Task: estimate the DFT-HSE06 result for Ba2Te7O16 in C2, No. 5.
Answer: calculated bandgap energy 4.12 eV

Q: What does DFT-r2SCAN give for the lithium copper silicide LiCuSi in P63/mmc, No. 194?
A: The calculated bandgap energy is 0.00 eV.